Calculated properties

AlZn₂Ni (P4/mmm, tetragonal) | DFT-r2SCAN | atomic volume: 13 Å³ per atom
RuInSrO₅ (C2/m, monoclinic) | DFT-r2SCAN | atomic volume: 13 Å³ per atom
Zn3AlAs3 (P3m1) | r2SCAN+rVV10 | atomic volume: 21 Å³ per atom
NiAlGe2 (Pnma) | DFT-r2SCAN | atomic volume: 16 Å³ per atom
HfMoCo4Al2 (P4/mmm) | DFT-r2SCAN | atomic volume: 13 Å³ per atom
SnZnCuCrVMg (C2/m, monoclinic) | DFT-r2SCAN | atomic volume: 16 Å³ per atom
HfZrSn2O6 (Pc) | r2SCAN+rVV10 | atomic volume: 15 Å³ per atom
Ti2GeWN6 (Pna21) | DFT-r2SCAN | atomic volume: 11 Å³ per atom
Fe₂CdTe₄ (Pc, monoclinic) | DFT-r2SCAN | atomic volume: 32 Å³ per atom
CrBiBPTe₆ (R3̄, rhombohedral) | r2SCAN+rVV10 | atomic volume: 29 Å³ per atom
Cs2ZnSn (Cmcm) | DFT-r2SCAN | atomic volume: 44 Å³ per atom
MoZn₂SrN₄ (P4/nmm, tetragonal) | DFT-r2SCAN | atomic volume: 14 Å³ per atom